Simulation summary

| Formula | Symmetry | System | Method | Result |
|---|---|---|---|---|
| orthorhombic AuPd₂V | #47 | - | r2SCAN meta-GGA | nearest neighbours (Pd–Pd) 2.67 Å; nearest neighbours (V–Pd) 2.73 Å; nearest neighbours (Pd–Au) 2.81 Å |
| tetragonal InPt₄Pd₃ | #139 | - | r2SCAN meta-GGA | colour CIELAB (L*) 87; colour CIELAB (a*) 1; colour CIELAB (b*) 4; colour CIELAB (C*) 4 |
| trigonal IrRhAsO₆ | #163 | - | HSE06 hybrid DFT | sizes of the largest moments within atomic spheres (Ir) 0.48 μB |
| monoclinic TiP₄O₁₂ | #15 | - | r2SCAN meta-GGA | calculated band gap 2.9 eV |
| monoclinic Nb₂CuS₆ | #12 | - | r2SCAN+rVV10 | resistivity times mean free path along worst axis 135 ×10⁻¹⁶ Ω m² |
| rhombohedral InCdSbTe | #160 | Mössbauer hyperfine parameters of 121Sb | r2SCAN+rVV10 | isomer shift against InSb (Sb) 0.61 mm/s; quadrupole coupling (Sb) 3.34 mm/s; field gradient Vzz (Sb) -7.62 ×10²¹ V/m²; field gradient's asymmetry (Sb) 0.00 |
| cubic InCo₄Ti | #216 | - | r2SCAN meta-GGA | site moments (Ti) -0.69 μB; site moments (Co) 1.86 μB |
| orthorhombic PtCs₂Po₂ | #71 | - | r2SCAN+rVV10 shifted to the HSE06 gap | refractive index at 589 nm (along a) 4.08; refractive index at 589 nm (along b) 3.32; refractive index at 589 nm (along c) 2.44 |
| triclinic C₁₅H₈FNO₂ | #2 | - | r2SCAN+rVV10 | electron density of states mass 4.0 m_e; effective density of conduction states at 300 K 2e+20 per cm³; distance to the next conduction band 0.11 eV; hole mass 5.6 m_e; hole density of states mass 4.2 m_e; effective density of valence states at 300 K 2.2e+20 per cm³ |
| tetragonal AuPd₃Y₂Si₄ | #115 | - | r2SCAN meta-GGA | mean Bader charge (Y) 1.77 e; mean Bader charge (Pd) -1.23 e; mean Bader charge (Au) -1.12 e; mean Bader charge (Si) 0.32 e |
| Hf3B3C | Cmcm | - | r2SCAN meta-GGA | calculated band gap 0.0 eV |
| monoclinic GaAu₃Sb | #11 | - | r2SCAN meta-GGA | states at the Fermi level per eV per atom of its element (Au 5d) 0.088; states at the Fermi level per eV per atom of its element (Ga 4s) 0.11; states at the Fermi level per eV per atom of its element (Ga 4p) 0.37; states at the Fermi level per eV per atom of its element (Sb 5s) 0.039; states at the Fermi level per eV per atom of its element (Sb 5p) 0.53 |
| orthorhombic Au₃Ba₆O | #36 | - | r2SCAN meta-GGA | volume 40 Å³ per atom |
| tetragonal Al₄Ir₃MgLa₂ | #115 | Mössbauer hyperfine parameters of 193Ir | r2SCAN meta-GGA | mean isomer shift against Ir metal 1.33 mm/s |
| orthorhombic In₂PbCl₄ | #55 | - | r2SCAN+rVV10 | energy above hull 57 meV/atom; cohesive energy 3.10 eV/atom; density 4.37 g/cm³; formation energy with spin-orbit coupling -1.098 eV/atom |
| hexagonal PdHf₆Sb₂ | #189 | - | r2SCAN meta-GGA | width of hyperbolic range 0.04 eV; mean interband ε2 from 800 to 2500 nm 29 |